Computed values

At the DFT-r2SCAN level, SrPm₄S₅ (R3̄m) shows a bulk modulus B_0 of 83 GPa.
At the DFT-HSE06 level, GaAlAsP (I2₁2₁2₁) shows a total magnetic moment per atom of 0.0 μB/atom.
According to RPBE, a (001) slab of GdCo₄Sn₆ (I4̄2m) has a DFT-RPBE adsorption energy E_ads of O of -0.18 eV.
At the DFT-r2SCAN level, the (110) surface of Rh16Pt7Cu (Cm) shows a surface energy per unit area of 2.4 J/m2.